According to WC, Sn2SiGeO8 [Pmmm] has an E_f of -1.71 eV atom⁻¹. At the PET-OMat-S (machine-learned potential) level, Ta2NbC3 [C2/m] shows an E_f of -0.61 eV atom⁻¹. According to DFT-PBEsol, Pb2SeSO6 [Pm] has an E_f of -1.25 eV atom⁻¹. At the PET-OMat-S+D3(BJ) (machine-learned potential) level, SnGeBi4Te8 [Cm] shows an E_f of -0.21 eV atom⁻¹. At the r²SCAN+rVV10 level, HfSn3O8 [C2] (remark: doubtful: it includes the strain energy of another functional's geometry) shows an E_f of -1.96 eV atom⁻¹. At the DFT-r2SCAN level, InAl2P3 [Imm2] shows an E_f of -0.62 eV atom⁻¹. According to DFT (LDA), Si2GeN4 [P1] has an E_f of -1.07 eV atom⁻¹. According to PET-MAD-S 1.6+D3(BJ) (machine-learned potential), Al3GaN4 [P63mc] has an E_f of -1.45 eV atom⁻¹. According to DFT-r2SCAN, Cd2SeTe [Pmn21] has an E_f of -0.64 eV atom⁻¹. At the DFT-PBEsol level, TiTaSi4 [Amm2] shows an E_f of -0.52 eV atom⁻¹. At the PET-OMAD-S (machine-learned potential) level, HfZr2In3C6 [Pm] shows an E_f of 0.38 eV atom⁻¹. At the DFT (LDA) level, RbF [Fm-3m] shows an E_f of -2.85 eV atom⁻¹. Measurements on it find a formation enthalpy of -133.23 kcal/mol (298 K). According to SevenNet-l3i5 (machine-learned potential), GaAl5SbAs5 [Pm] has an E_f of -0.41 eV atom⁻¹. According to SevenNet-0 (machine-learned potential), TiIrO4 [Cmmm] has an E_f of -1.86 eV atom⁻¹. At the PET-OMat-S (machine-learned potential) level, ZrGe (zirconium monogermanide) [Fm-3m] shows an E_f of -0.75 eV atom⁻¹. According to DFT-r2SCAN, NiAs-type NiTe [P63/mmc] has an E_f of -0.15 eV atom⁻¹. As measured, NiTe (P63/mmc) has a formation enthalpy of -8.52 kcal/mol (NiAs type, 298 K). At the DFT (LDA) level, a two-dimensional (2D) nanosheet of Hf3Se5S [P31m] (1-layer) (remark: doubtful: it includes the strain energy of another functional's geometry) shows an E_f of -1.33 eV atom⁻¹. According to SevenNet-0 (machine-learned potential), Ag2Cu3Al5 [C2/m] has an E_f of -0.15 eV atom⁻¹. At the PET-OMat-S (machine-learned potential) level, CaNiPI [R3m] (remark: doubtful: it includes the strain energy of another functional's geometry) shows an E_f of -0.75 eV atom⁻¹. According to r²SCAN+rVV10, a two-dimensional (2D) nanosheet of 3R-molybdenum ditelluride (1-layer) has an E_f of -0.22 eV atom⁻¹. At the r²SCAN+D3(BJ)+SOC level, a two-dimensional (2D) nanosheet of TaSn2S3Se3 [Cm] (1-layer) (remark: doubtful: it includes the strain energy of another functional's geometry) shows an E_f of -0.59 eV atom⁻¹. According to PET-MAD-S 1.6 (machine-learned potential), WMoN2 [P3m1] has an E_f of -0.40 eV atom⁻¹. At the rev-vdW-DF2 level, Fe2AsCl [P4mm] shows an E_f of -0.11 eV atom⁻¹. At the PBE+D3(BJ) level, La3YO4I4 [I4mm] shows an E_f of -2.99 eV atom⁻¹.